Simulation summary

Compound  Space group  System  Functional  E<sub>vac</sub> − E<sub>VBM</sub> [eV]
Mg<sub>3</sub>SSe<sub>2</sub>  No. 164  (10-10)-oriented surface, 6.6-Å-thick slab  DFT-LDA  4.38
Al5P4As  Imm2  (100) surface, 7.8 Å film  vdW-DF-cx  5.53